{"compound": "amorphous In-Ga oxide (In:Ga = 1:1)", "system": "O atom (neighbours Ga at 1.91 Å (which has 4 O), In at 2.05 Å (4 O), In at 2.19 Å (5 O); 3.4 Å from the defect) at an O vacancy holding one H (charge 0; as H on metal; the missing O was bonded to 3 In and 1 Ga; nearest metals In at 1.6 Å, Ga at 2.2 Å, In at 2.3 Å, In at 3.3 Å and Ga at 3.6 Å)", "method": "HSE06 on r2SCAN geometries", "remark": "not checked against measurements; a learned potential made the glass; this form is never the stable one in HSE06", "A_iso(¹⁷O) [MHz]": -36.6, "¹⁷O hyperfine principal value (smallest in magnitude) [MHz]": -25.1, "intermediate-magnitude principal value of the ¹⁷O hyperfine tensor [MHz]": -25.5, "¹⁷O hyperfine tensor eigenvalue of greatest magnitude [MHz]": -59.3}
{"compound": "a-InGaZnO (In:Ga:Zn = 1:1:4)", "system": "O atom (neighbours Ga at 1.90 Å (which has 3 O), In at 2.10 Å (4 O), In at 2.20 Å (6 O), Zn at 2.24 Å (4 O); 2.75 Å from the defect) at an O vacancy (charge +1; the missing O was bonded to 1 In, 1 Ga and 1 Zn; nearest metals Ga at 1.7 Å, In at 2.1 Å, Zn at 2.4 Å, In at 3.5 Å and In at 3.5 Å)", "method": "DFT-r2SCAN", "remark": "not checked against measurements; a learned potential made the glass; it may ionize in a larger cell; this form is never the stable one in HSE06", "A_iso(¹⁷O) [MHz]": -53.7, "¹⁷O hyperfine principal value (smallest in magnitude) [MHz]": -46.0, "intermediate-magnitude principal value of the ¹⁷O hyperfine tensor [MHz]": -46.3, "¹⁷O hyperfine tensor eigenvalue of greatest magnitude [MHz]": -68.8}
{"compound": "amorphous In-Ga-Zn oxide (In:Ga:Zn = 1:2:1)", "system": "O atom (neighbours Zn at 2.10 Å (which has 4 O), In at 2.13 Å (6 O), In at 2.17 Å (4 O), In at 2.18 Å (6 O); 3.39 Å from the defect) at an O vacancy (charge +1; the missing O was bonded to 1 In and 2 Zn; nearest metals Zn at 1.8 Å, In at 1.8 Å, Zn at 1.9 Å, Ga at 3.5 Å and Ga at 3.7 Å)", "method": "LAK on r2SCAN geometries", "remark": "not checked against measurements; a learned potential made the glass; this form is never the stable one in HSE06", "A_iso(¹⁷O) [MHz]": -67.8, "¹⁷O hyperfine principal value (smallest in magnitude) [MHz]": -57.2, "intermediate-magnitude principal value of the ¹⁷O hyperfine tensor [MHz]": -57.5, "¹⁷O hyperfine tensor eigenvalue of greatest magnitude [MHz]": -88.6}
{"compound": "amorphous Ga-Zn-O with Ga:Zn = 5:1", "system": "O atom (neighbours Ga at 1.84 Å (which has 4 O), Ga at 1.89 Å (3 O), Ga at 1.91 Å (5 O); 3.19 Å from the defect) at an O vacancy (charge +1; the missing O was bonded to 1 Ga and 2 Zn; nearest metals Ga at 1.9 Å, Zn at 2.3 Å, Zn at 2.5 Å, Ga at 3.3 Å and Ga at 3.5 Å)", "method": "HSE06 on r2SCAN geometries", "remark": "not checked against measurements; a learned potential made the glass; this form is never the stable one in HSE06", "A_iso(¹⁷O) [MHz]": -61.3, "¹⁷O hyperfine principal value (smallest in magnitude) [MHz]": -52.3, "intermediate-magnitude principal value of the ¹⁷O hyperfine tensor [MHz]": -52.8, "¹⁷O hyperfine tensor eigenvalue of greatest magnitude [MHz]": -78.8}
{"compound": "amorphous Ga-Zn-O with Ga:Zn = 1:1", "system": "O atom (neighbours Ga at 1.90 Å (which has 4 O), Ga at 1.91 Å (4 O), Ga at 1.94 Å (3 O); 5.8 Å from the defect) at an O vacancy holding one H (charge 0; as H on metal; the missing O was bonded to 1 Ga and 3 Zn; nearest metals Zn at 2.0 Å, Zn at 2.0 Å, Ga at 2.0 Å, Zn at 2.1 Å and Zn at 3.6 Å)", "method": "DFT-r2SCAN", "remark": "not checked against measurements; a learned potential made the glass; this form is never the stable one in HSE06", "A_iso(¹⁷O) [MHz]": -75.2, "¹⁷O hyperfine principal value (smallest in magnitude) [MHz]": -67.5, "intermediate-magnitude principal value of the ¹⁷O hyperfine tensor [MHz]": -67.6, "¹⁷O hyperfine tensor eigenvalue of greatest magnitude [MHz]": -90.7}
{"compound": "amorphous InGaZnO4 of low density (4.75 g/cm³)", "system": "O atom (neighbours Zn at 1.88 Å (which has 3 O), Zn at 1.92 Å (4 O), In at 2.08 Å (6 O); 2.48 Å from the defect) with the most spin in its sphere at interstitial H (charge 0; as H on metal; nearest metals Zn at 1.6 Å, In at 2.1 Å, Zn at 3.2 Å, In at 3.5 Å and Ga at 3.6 Å)", "method": "HSE06 on r2SCAN geometries", "remark": "a learned potential made the glass; the structure isn't a minimum in HSE06; this form is never the stable one in HSE06", "A_iso(¹⁷O) [MHz]": -33.0, "¹⁷O hyperfine principal value (smallest in magnitude) [MHz]": 2.0, "intermediate-magnitude principal value of the ¹⁷O hyperfine tensor [MHz]": 3.0, "¹⁷O hyperfine tensor eigenvalue of greatest magnitude [MHz]": -104}
{"compound": "amorphous In-Ga oxide (In:Ga = 1:2)", "system": "O atom (neighbours Ga at 1.98 Å (which has 5 O), In at 2.19 Å (5 O), Ga at 2.20 Å (6 O), In at 2.32 Å (4 O); 2.22 Å from the defect) at an O vacancy (charge +1; the missing O was bonded to 2 In and 1 Ga; nearest metals Ga at 1.9 Å, In at 2.1 Å, In at 2.4 Å, Ga at 3.0 Å and Ga at 3.4 Å)", "method": "LAK on r2SCAN geometries", "remark": "not checked against measurements; a learned potential made the glass; this form is never the stable one in HSE06", "A_iso(¹⁷O) [MHz]": -49.5, "¹⁷O hyperfine principal value (smallest in magnitude) [MHz]": -38.4, "intermediate-magnitude principal value of the ¹⁷O hyperfine tensor [MHz]": -38.9, "¹⁷O hyperfine tensor eigenvalue of greatest magnitude [MHz]": -71.2}
{"compound": "a-InGaZnO (In:Ga:Zn = 3:2:1)", "system": "O atom (neighbours Ga at 1.83 Å (which has 2 O), Ga at 1.90 Å (4 O), In at 2.12 Å (5 O); 2.72 Å from the defect) at an O vacancy holding one H (charge 0; as H on metal; the missing O was bonded to 2 In and 1 Ga; nearest metals Ga at 1.9 Å, In at 2.0 Å, In at 2.3 Å, Ga at 3.3 Å and Zn at 3.4 Å)", "method": "LAK on r2SCAN geometries", "remark": "not checked against measurements; a learned potential made the glass; it may ionize in a larger cell; this form is never the stable one in HSE06", "A_iso(¹⁷O) [MHz]": -42.1, "¹⁷O hyperfine principal value (smallest in magnitude) [MHz]": -33.6, "intermediate-magnitude principal value of the ¹⁷O hyperfine tensor [MHz]": -34.1, "¹⁷O hyperfine tensor eigenvalue of greatest magnitude [MHz]": -58.5}
{"compound": "amorphous In-Zn-O with In:Zn = 1:2", "system": "O atom (neighbours Zn at 2.07 Å (which has 4 O), In at 2.08 Å (5 O), In at 2.11 Å (6 O), Zn at 2.21 Å (5 O); 2.52 Å from the defect) at interstitial H (charge 0; as H on metal; nearest metals Zn at 1.7 Å, Zn at 1.8 Å, Zn at 2.9 Å, In at 3.1 Å and Zn at 3.2 Å)", "method": "HSE06 on r2SCAN geometries", "remark": "a learned potential made the glass; this form is never the stable one in HSE06", "A_iso(¹⁷O) [MHz]": -35.3, "¹⁷O hyperfine principal value (smallest in magnitude) [MHz]": -18.0, "intermediate-magnitude principal value of the ¹⁷O hyperfine tensor [MHz]": -18.2, "¹⁷O hyperfine tensor eigenvalue of greatest magnitude [MHz]": -69.7}
{"compound": "a-InGaZnO (In:Ga:Zn = 4:1:1)", "system": "O atom (neighbours Ga at 1.79 Å (which has 3 O), Zn at 1.90 Å (4 O), In at 2.08 Å (6 O); 3.0 Å from the defect) at an O vacancy (charge +1; the missing O was bonded to 1 In, 1 Ga and 2 Zn; nearest metals Ga at 1.8 Å, In at 2.3 Å, Zn at 2.3 Å, Zn at 2.5 Å and Zn at 3.4 Å)", "method": "HSE06 on r2SCAN geometries", "remark": "not checked against measurements; a learned potential made the glass; it may ionize in a larger cell; this form is never the stable one in HSE06", "A_iso(¹⁷O) [MHz]": -51.5, "¹⁷O hyperfine principal value (smallest in magnitude) [MHz]": -42.5, "intermediate-magnitude principal value of the ¹⁷O hyperfine tensor [MHz]": -43.1, "¹⁷O hyperfine tensor eigenvalue of greatest magnitude [MHz]": -69.0}
{"compound": "a-InGaZnO (In:Ga:Zn = 2:1:1)", "system": "O atom (neighbours Ga at 1.88 Å (which has 4 O), In at 2.11 Å (6 O), In at 2.12 Å (6 O); 2.48 Å from the defect) at an O vacancy (charge +1; the missing O was bonded to 1 In, 2 Ga and 1 Zn; nearest metals Ga at 1.8 Å, Ga at 1.9 Å, In at 2.2 Å, Zn at 2.2 Å and In at 3.7 Å)", "method": "HSE06 on r2SCAN geometries", "remark": "not checked against measurements; a learned potential made the glass; this form is never the stable one in HSE06", "A_iso(¹⁷O) [MHz]": -65.2, "¹⁷O hyperfine principal value (smallest in magnitude) [MHz]": -53.0, "intermediate-magnitude principal value of the ¹⁷O hyperfine tensor [MHz]": -53.3, "¹⁷O hyperfine tensor eigenvalue of greatest magnitude [MHz]": -89.3}
{"compound": "amorphous In-Ga-O with In:Ga = 3:1", "system": "O atom (neighbours In at 2.13 Å (which has 6 O), In at 2.17 Å (5 O), In at 2.19 Å (5 O), In at 2.27 Å (6 O); 3.29 Å from the defect) at an O vacancy holding one H (charge 0; as H on metal; the missing O was bonded to 4 In; nearest metals In at 1.9 Å, In at 2.0 Å, In at 2.4 Å, In at 3.8 Å and In at 3.8 Å)", "method": "HSE06 on r2SCAN geometries", "remark": "not checked against measurements; a learned potential made the glass; it may ionize in a larger cell; this form is never the stable one in HSE06", "A_iso(¹⁷O) [MHz]": -55.1, "¹⁷O hyperfine principal value (smallest in magnitude) [MHz]": -47.7, "intermediate-magnitude principal value of the ¹⁷O hyperfine tensor [MHz]": -47.9, "¹⁷O hyperfine tensor eigenvalue of greatest magnitude [MHz]": -69.8}
{"compound": "a-InGaZnO (In:Ga:Zn = 1:3:6)", "system": "O atom (neighbours Ga at 1.87 Å (which has 3 O), Zn at 1.99 Å (4 O), Zn at 2.07 Å (4 O), In at 2.50 Å (6 O); 1.61 Å from the defect) at an O vacancy (charge +1; the missing O was bonded to 2 Ga and 1 Zn; nearest metals Ga at 1.1 Å, Ga at 2.1 Å, Zn at 2.4 Å, Zn at 3.1 Å and Zn at 3.6 Å)", "method": "HSE06 on r2SCAN geometries", "remark": "not checked against measurements; a learned potential made the glass; this form is never the stable one in HSE06", "A_iso(¹⁷O) [MHz]": -36.0, "¹⁷O hyperfine principal value (smallest in magnitude) [MHz]": -19.8, "intermediate-magnitude principal value of the ¹⁷O hyperfine tensor [MHz]": -20.3, "¹⁷O hyperfine tensor eigenvalue of greatest magnitude [MHz]": -68.0}
{"compound": "amorphous In-Ga-O with In:Ga = 2:1", "system": "O atom (neighbours In at 2.14 Å (which has 3 O), In at 2.17 Å (6 O), In at 2.18 Å (5 O), In at 2.41 Å (6 O); 2.83 Å from the defect) at an O vacancy holding one H (charge 0; as H on metal; the missing O was bonded to 2 In and 2 Ga; nearest metals Ga at 1.9 Å, Ga at 2.1 Å, In at 2.2 Å, In at 2.6 Å and Ga at 3.4 Å)", "method": "LAK on r2SCAN geometries", "remark": "not checked against measurements; a learned potential made the glass; it may ionize in a larger cell; this form is never the stable one in HSE06", "A_iso(¹⁷O) [MHz]": -86.0, "¹⁷O hyperfine principal value (smallest in magnitude) [MHz]": -72.0, "intermediate-magnitude principal value of the ¹⁷O hyperfine tensor [MHz]": -72.0, "¹⁷O hyperfine tensor eigenvalue of greatest magnitude [MHz]": -113}
{"compound": "a-InGaZnO (In:Ga:Zn = 1:3:2)", "system": "O atom (neighbours Ga at 1.84 Å (which has 4 O), Ga at 1.88 Å (4 O), Zn at 1.96 Å (5 O); H at 2.25 Å; 2.25 Å from the defect) at interstitial H (charge 0; as H on metal; nearest metals Zn at 1.6 Å, In at 2.2 Å, Ga at 2.5 Å, Ga at 3.1 Å and Ga at 3.2 Å)", "method": "HSE06 on r2SCAN geometries", "remark": "a learned potential made the glass; the structure isn't a minimum in HSE06; this form is never the stable one in HSE06", "A_iso(¹⁷O) [MHz]": -4.7, "¹⁷O hyperfine principal value (smallest in magnitude) [MHz]": 28.2, "intermediate-magnitude principal value of the ¹⁷O hyperfine tensor [MHz]": 28.4, "¹⁷O hyperfine tensor eigenvalue of greatest magnitude [MHz]": -70.6}
{"compound": "a-InGaZnO (In:Ga:Zn = 1:1:2)", "system": "O atom (neighbours Ga at 1.89 Å (which has 4 O), Zn at 1.97 Å (3 O), Zn at 2.13 Å (4 O), In at 2.60 Å (6 O); 3.42 Å from the defect) at an O vacancy (charge +1; the missing O was bonded to 1 In, 1 Ga and 2 Zn; nearest metals Zn at 1.9 Å, Zn at 1.9 Å, In at 2.2 Å, Ga at 2.9 Å and Ga at 3.6 Å)", "method": "HSE06 on r2SCAN geometries", "remark": "not checked against measurements; a learned potential made the glass; it may ionize in a larger cell; this form is never the stable one in HSE06", "A_iso(¹⁷O) [MHz]": -29.1, "¹⁷O hyperfine principal value (smallest in magnitude) [MHz]": -21.2, "intermediate-magnitude principal value of the ¹⁷O hyperfine tensor [MHz]": -21.6, "¹⁷O hyperfine tensor eigenvalue of greatest magnitude [MHz]": -44.4}